Calculated properties

gas-phase dissociative electron attachment e⁻ + GaBr3(NHMe2) → GaBr2(NHMe2)⁻ + Br
functional: ωB97M-V//ωB97X-D3(BJ)
remark: not checked against measurements
thermochemical threshold at 0 K: 1.33 eV

gas-phase ion-pair formation e⁻ + YCl2(OMe) → YCl(OMe)⁺ + Cl⁻ + e⁻
functional: ωB97M-V//ωB97X-D3(BJ)
remark: not checked against measurements
thermochemical threshold at 0 K: 7.71 eV

electron-impact dissociative attachment of BCl2(NH3) gas forming BCl(NH3) and Cl⁻
functional: B2GP-PLYP-D3(BJ)//ωB97X-D3(BJ)
remark: not checked against measurements
thermochemical threshold at 0 K: 0.84 eV

gas-phase reaction e + SiHBrI → SiHBr + I⁺ + 2e
functional: r2SCAN-D4//ωB97X-D3(BJ)
remark: not checked against measurements
thermochemical threshold at 0 K: 12.61 eV

gas-phase reaction e + TeF3 → TeF2 + F⁺ + 2e
functional: ωB97M-V//ωB97X-D3(BJ)
remark: not checked against measurements
thermochemical threshold at 0 K: 20.65 eV

gas-phase dissociative ionization e⁻ + Ti(NMe2)2(OH)2 → Ti(NMe2)2(OH) + OH⁺ + 2 e⁻
functional: ωB97M-V//ωB97X-D3(BJ)
remark: not checked against measurements
thermochemical threshold at 0 K: 17.65 eV

gas-phase electron-impact dissociative ionization CH3CHF2 + e⁻ → CH3⁺ + CHF2 + 2e⁻, parent molecule: 1,1-difluoroethane
functional: B2GP-PLYP-D3(BJ)//ωB97X-D3(BJ)
remark: this method's mean absolute error is over its lab check's limit
thermochemical threshold at 0 K: 13.78 eV

gas-phase dissociative electron attachment e⁻ + SnCl2(NMe2) → SnCl2 + NMe2⁻
functional: B2GP-PLYP-D3(BJ)//ωB97X-D3(BJ)
remark: not checked against measurements
thermochemical threshold at 0 K: 0.59 eV

the gas-phase dissociative electron attachment e⁻ + AlCpH2 → AlCpH + H⁻
functional: B2GP-PLYP-D3(BJ)//ωB97X-D3(BJ)
remark: not checked against measurements
thermochemical threshold at 0 K: 2.76 eV

the gas-phase dissociative electron attachment e⁻ + ZnEt(OtBu) → Zn(OtBu)⁻ + C2H5
functional: ωB97M-V//ωB97X-D3(BJ)
remark: not checked against measurements
thermochemical threshold at 0 K: 1.27 eV

dissociative electron attachment to gas-phase Mo(PF3)3 producing Mo(PF3)2⁻ and PF3
functional: PBE0-D3(BJ)//ωB97X-D3(BJ)
remark: not checked against measurements
thermochemical threshold at 0 K: 0.94 eV

gas-phase ion-pair formation e⁻ + GaHEt2 → GaHEt⁺ + C2H5⁻ + e⁻
functional: r2SCAN-D4//ωB97X-D3(BJ)
remark: not checked against measurements
thermochemical threshold at 0 K: 9.59 eV

gas-phase dissociative ionization e⁻ + AlCl2(OSiMe3) → AlCl(OSiMe3)⁺ (rearranged) + Cl + 2 e⁻
functional: B2GP-PLYP-D3(BJ)//ωB97X-D3(BJ)
remark: not checked against measurements
thermochemical threshold at 0 K: 11.78 eV

gas-phase dissociative ionization e⁻ + P(OMe)3 → P(OMe)2 + OCH3⁺ (rearranged) + 2 e⁻
functional: CCSD(T)//ωB97X-D3(BJ)
remark: not checked against measurements
thermochemical threshold at 0 K: 11.17 eV

gas-phase dissociative ionization e⁻ + Mo(MeCp)2 → Mo(MeCp)⁺ + MeCp + 2 e⁻
functional: r2SCAN-D4//ωB97X-D3(BJ)
remark: not checked against measurements
thermochemical threshold at 0 K: 10.86 eV

the gas-phase dissociative electron attachment e⁻ + FeF(CO)3 → FeF(CO)2⁻ + CO
functional: PBE0-D3(BJ)//ωB97X-D3(BJ)
remark: not checked against measurements; a ground state's spin is unsure
thermochemical threshold at 0 K: -1.03 eV

gas-phase dissociative ionization e⁻ + RuCpCl → RuCl⁺ + Cp + 2 e⁻
functional: B2GP-PLYP-D3(BJ)//ωB97X-D3(BJ)
remark: not checked against measurements
thermochemical threshold at 0 K: 12.95 eV

gas-phase reaction e + AlF2Cl → AlF2 + Cl⁺ + 2e
functional: B2GP-PLYP-D3(BJ)//ωB97X-D3(BJ)
remark: not checked against measurements
thermochemical threshold at 0 K: 17.80 eV

reaction Li(O2CH)(g) + e⁻ → Li(g) + O2CH⁺(g, rearranged) + 2e⁻
functional: PBE0-D3(BJ)//ωB97X-D3(BJ)
remark: not checked against measurements
thermochemical threshold at 0 K: 12.70 eV

gas-phase dissociative electron attachment e⁻ + GeCl4(NMe3) → GeCl3(NMe3)⁻ (as loosely held pieces) + Cl
functional: ωB97M-V//ωB97X-D3(BJ)
remark: not checked against measurements
thermochemical threshold at 0 K: -0.08 eV

Br-loss channel forming GaF2⁻ in DEA to gaseous GaF2Br
functional: PBE0-D3(BJ)//ωB97X-D3(BJ)
remark: not checked against measurements
thermochemical threshold at 0 K: 0.73 eV

gas-phase ion-pair formation e⁻ + BH(NHMe)2 → BH(NHMe)⁻ + NHMe⁺ (rearranged) + e⁻
functional: PBE0-D3(BJ)//ωB97X-D3(BJ)
remark: not checked against measurements
thermochemical threshold at 0 K: 11.34 eV

the gas-phase dissociative ionization e⁻ + NbO(OH)2 → Nb(OH)2 + O⁺ + 2 e⁻
functional: B2GP-PLYP-D3(BJ)//ωB97X-D3(BJ)
remark: not checked against measurements
thermochemical threshold at 0 K: 21.06 eV

the gas-phase dissociative electron attachment e⁻ + Al(EtCp)Me2 → Al(EtCp)Me⁻ (rearranged) + CH3
functional: ωB97M-V//ωB97X-D3(BJ)
remark: not checked against measurements
thermochemical threshold at 0 K: 2.29 eV

gas-phase dissociative ionization e⁻ + Sn(tBu)(NMe2)3 → Sn(NMe2)3⁺ + tBu + 2 e⁻
functional: PBE0-D3(BJ)//ωB97X-D3(BJ)
remark: not checked against measurements
thermochemical threshold at 0 K: 8.35 eV

the gas-phase ion-pair formation e⁻ + BFCl → BF⁺ + Cl⁻ + e⁻
functional: CCSD(T)//ωB97X-D3(BJ)
remark: not checked against measurements
thermochemical threshold at 0 K: 10.29 eV

gas-phase dissociative electron attachment e⁻ + i-C4H10 → iPr⁻ + CH3, parent molecule: isobutane
functional: PBE0-D3(BJ)//ωB97X-D3(BJ)
remark: not checked against measurements
thermochemical threshold at 0 K: 3.95 eV

e + Ir(OAc) → Ir+ + OAc- + e (ion-pair production, gas phase)
functional: PBE0-D3(BJ)//ωB97X-D3(BJ)
remark: not checked against measurements; a ground state's spin is unsure
thermochemical threshold at 0 K: 8.76 eV

the gas-phase ion-pair formation e⁻ + SnHEt → SnEt⁺ + H⁻ + e⁻
functional: ωB97M-V//ωB97X-D3(BJ)
remark: not checked against measurements
thermochemical threshold at 0 K: 8.51 eV

the gas-phase dissociative ionization e⁻ + SiMe3Et → SiMe2Et + CH3⁺ + 2 e⁻
functional: r2SCAN-D4//ωB97X-D3(BJ)
remark: not checked against measurements
thermochemical threshold at 0 K: 13.77 eV

the gas-phase dissociative ionization e⁻ + PH2(OiPr) → PH(OiPr)⁺ + H + 2 e⁻
functional: r2SCAN-D4//ωB97X-D3(BJ)
remark: not checked against measurements
thermochemical threshold at 0 K: 10.81 eV

the gas-phase dissociative ionization e⁻ + CoH2Cl → CoH2 + Cl⁺ + 2 e⁻
functional: r2SCAN-D4//ωB97X-D3(BJ)
remark: not checked against measurements; a ground state's spin is unsure; a species has a lower, rearranged form
thermochemical threshold at 0 K: 15.89 eV